DFT-r2SCAN run on a-In–Ga–Zn–O with cation ratio In:Ga:Zn = 2:1:1, Zn atom (bonded to 3 O; to 4 O without the defect; 1.57 Å from the defect) at an O vacancy with one H 3.1 Å away (charge -1; as H on metal; the missing O was bonded to 1 Ga and 2 Zn; the metals nearest to the vacant site are Zn at 1.6 Å, Ga at 1.6 Å, Zn at 2.2 Å, Zn at 2.6 Å and In at 3.3 Å) (remark: such values missed their lab check; a learned potential made the glass; the structure isn't a minimum in HSE06; it may ionize in a larger cell; metals trap two of the electrons, and in HSE06 such forms are almost never as stable as charge +1) finished: C_Q (e²qQ/h) of ⁶⁷Zn = 29.3 MHz, quadrupolar asymmetry = 0.67
HSE06 on r2SCAN geometries run on a-In–Ga–Zn–O with cation ratio In:Ga:Zn = 2:1:3, Zn atom (bonded to 4 O; 3.74 Å from the defect) at interstitial H (charge -1; as H on metal; nearest metals Zn at 1.7 Å, Ga at 1.8 Å, In at 2.6 Å, Ga at 3.0 Å and Zn at 3.0 Å) (remark: such values missed their lab check; a learned potential made the glass; usually not the lowest form at this charge) finished: C_Q (e²qQ/h) of ⁶⁷Zn = 21.7 MHz
HSE06 on r2SCAN geometries run on amorphous InZnO_x (In/Zn = 1/3), Zn atom (bonded to 5 O; to 4 O without the defect; 2.90 Å from the defect) at interstitial H (charge -1; as a hydroxyl; nearest metals In at 2.6 Å, Zn at 2.7 Å, In at 2.7 Å, Zn at 2.9 Å and Zn at 2.9 Å) (remark: such values missed their lab check; a learned potential made the glass; it may ionize in a larger cell; metals trap two of the electrons, and in HSE06 such forms are almost never as stable as charge +1; includes a lasting rearrangement of the glass; the sign means little, as η is near 1) finished: C_Q (e²qQ/h) of ⁶⁷Zn = -27.7 MHz
LAK on r2SCAN geometries run on amorphous GaZnO_x (Ga/Zn = 5/1), Zn atom (bonded to 5 O; to 4 O without the defect; 3.85 Å from the defect) at interstitial H (charge -1; as H on metal; nearest metals Ga at 1.6 Å, Zn at 2.2 Å, Zn at 2.8 Å, Ga at 2.9 Å and Ga at 3.0 Å) (remark: such values missed their lab check; a learned potential made the glass; usually not the lowest form at this charge) finished: C_Q (e²qQ/h) of ⁶⁷Zn = -11.4 MHz
HSE06 on r2SCAN geometries run on amorphous InZnO_x (In/Zn = 2/1), Zn atom (bonded to 4 O; 2.98 Å from the defect) at interstitial H (charge +1; as a hydroxyl; nearest metals Zn at 2.4 Å, Zn at 2.6 Å, In at 2.7 Å, In at 2.9 Å and In at 2.9 Å) (remark: such values missed their lab check; a learned potential made the glass) finished: C_Q (e²qQ/h) of ⁶⁷Zn = -24.6 MHz
LAK on r2SCAN geometries run on amorphous GaZnO_x (Ga/Zn = 1/1), Zn atom (neighbours O at 1.93, 1.95 and 2.06 Å; H at 1.61 Å; nearest metal Zn at 2.58 Å; 1.61 Å from the defect) at an O vacancy holding two H (charge 0; as two H on metals; the missing O was bonded to 2 Ga and 1 Zn; nearest metals Ga at 1.7 Å, Ga at 2.9 Å, Ga at 3.1 Å, Zn at 3.6 Å and Ga at 3.7 Å) (remark: such values missed their lab check; a learned potential made the glass; includes a lasting rearrangement of the glass) finished: C_Q (e²qQ/h) of ⁶⁷Zn = 21.2 MHz, quadrupolar asymmetry = 0.41
LAK on r2SCAN geometries run on amorphous Ga-Zn oxide (Ga:Zn = 1:5), Zn atom (bonded to 4 O at 1.96 to 2.15 Å), defect-free, quenched sample 7 (remark: such values missed their lab check; a learned potential made the glass) finished: C_Q (e²qQ/h) of ⁶⁷Zn = -15.6 MHz
DFT-r2SCAN run on a-In–Ga–Zn–O with cation ratio In:Ga:Zn = 3:1:2, Zn atom (bonded to 4 O; 3.98 Å from the defect) at interstitial H (charge -1; as a hydroxyl; nearest metals Zn at 2.6 Å, In at 2.8 Å, Ga at 2.8 Å, In at 2.8 Å and Zn at 2.9 Å) (remark: such values missed their lab check; a learned potential made the glass; it may ionize in a larger cell; metals trap two of the electrons, and in HSE06 such forms are almost never as stable as charge +1) finished: C_Q (e²qQ/h) of ⁶⁷Zn = 19.6 MHz, quadrupolar asymmetry = 0.82
HSE06 on r2SCAN geometries run on amorphous In-Ga-Zn oxide (In:Ga:Zn = 1:3:6), Zn atom (bonded to 5 O; to 4 O without the defect; 3.13 Å from the defect) at an O vacancy (charge +2; the missing O was bonded to 1 In and 3 Zn; nearest metals Zn at 2.2 Å, Zn at 2.2 Å, Zn at 2.3 Å, In at 2.4 Å and Zn at 3.0 Å) (remark: such values missed their lab check; a learned potential made the glass; includes a lasting rearrangement of the glass) finished: C_Q (e²qQ/h) of ⁶⁷Zn = 23.9 MHz
LAK on r2SCAN geometries run on a-In–Ga–Zn–O with cation ratio In:Ga:Zn = 5:1:3, Zn atom (bonded to 5 O at 1.92 to 2.35 Å), melt-quench model no. 5, without defects (remark: such values missed their lab check; a learned potential made the glass) finished: C_Q (e²qQ/h) of ⁶⁷Zn = -17.7 MHz
DFT-r2SCAN run on amorphous Ga-Zn oxide (Ga:Zn = 2:1), Zn atom (bonded to 4 O; 3.15 Å from the defect) at interstitial H (charge +1; as a hydroxyl; nearest metals Ga at 2.4 Å, Ga at 2.6 Å, Zn at 2.6 Å, Ga at 2.6 Å and Zn at 3.2 Å) (remark: such values missed their lab check; a learned potential made the glass) finished: C_Q (e²qQ/h) of ⁶⁷Zn = 13.3 MHz, quadrupolar asymmetry = 0.81
LAK on r2SCAN geometries run on amorphous InZnO_x (In/Zn = 1/1), Zn atom (bonded to 3 O; to 4 O without the defect; 1.70 Å from the defect) at an O vacancy (charge 0; the missing O was bonded to 2 In and 2 Zn; nearest metals Zn at 1.7 Å, In at 1.8 Å, In at 2.1 Å, Zn at 2.3 Å and Zn at 3.0 Å) (remark: such values missed their lab check; a learned potential made the glass; the sign means little, as η is near 1) finished: C_Q (e²qQ/h) of ⁶⁷Zn = 18.1 MHz